DFT-r2SCAN predicts that Pd₅SnP (space group P4/mmm, #123) has a magnetic moment per atom of 0.00 μB per atom.

DFT-PBE gives KLa₂Pa₂As₅ (space group R3̄m, #166) a magnetic moment per atom of 0.00 μB per atom.

r²SCAN+rVV10 gives NaRh₂ZnSb (space group I4/mmm, #139) a magnetic moment per atom of 0.00 μB per atom.

DFT-r2SCAN gives ErOs3B2 (space group P6/mmm) (remark: 4f moments left out) a magnetic moment per atom of 0.00 μB per atom.

DFT-r2SCAN predicts that Ta (space group Im3̄m, #229) has a magnetic moment per atom of 0.00 μB per atom.

DFT-r2SCAN predicts that Ti₂BCl₂ (space group R3̄m, #166) has a magnetic moment per atom of 0.00 μB per atom.

r²SCAN+rVV10 predicts that Rb₂SnOF₄ (space group P4/mmm, #123) has a magnetic moment per atom of 0.00 μB per atom.

DFT-PBE gives Cs2Ni4As3P (space group P4mm) a magnetic moment per atom of 0.00 μB per atom.

r²SCAN+rVV10 predicts that UV₂O₈ (space group C2/m, #12) has a magnetic moment per atom of 0.00 μB per atom.

DFT-r2SCAN predicts that Ni₃OsIr₂Pt₂ (space group Pmm2, #25) has a magnetic moment per atom of 0.33 μB per atom.

DFT-r2SCAN predicts that Na₄P₄O₈N₄H₄·2H₂O (space group C2/c, #15) has a magnetic moment per atom of 0.00 μB per atom.

DFT-r2SCAN gives Np₃Ge₅Si₂ (space group Cmmm, #65) a magnetic moment per atom of 0.00 μB per atom.

DFT-r2SCAN gives SmNi₂Ge₂ (space group I4/mmm, #139) (remark: 4f moments left out) a magnetic moment per atom of 0.00 μB per atom.

r²SCAN+rVV10 predicts that OsGe₂ (space group C2/m, #12) has a magnetic moment per atom of 0.00 μB per atom.

r²SCAN+rVV10 predicts that La₂ThSi₄ (space group P6/mmm, #191) has a magnetic moment per atom of 0.00 μB per atom.

DFT-r2SCAN gives MoNi3Ge4 (space group Pm) a magnetic moment per atom of 0.00 μB per atom.